First-principles data

r2SCAN+U predicts that Al₃VO₆ (space group P1̄) has a B_0 of 246 GPa.
r2SCAN gives Heusler Co₂HfSn (space group Fm3̄m) a B_0 of 171 GPa.
r2SCAN gives Y₂CrO₆ (space group P2₁/m) a B_0 of 75 GPa.
r2SCAN+rVV10 predicts that Pd₃Pb₃Bi₄ (space group Cmcm) has a B_0 of 72 GPa.
r2SCAN gives CsRh₃PtGe₃ (space group Cmmm) a B_0 of 56 GPa.
r2SCAN predicts that YCo₃Ge₂ (space group P6/mmm) has a B_0 of 166 GPa.
r2SCAN gives Fe2P-type Pt2Ge (space group P-62m) a B_0 of 186 GPa.
PBEsol gives PdPt₃Hg₄ (space group P4/mmm) a B_0 of 171 GPa.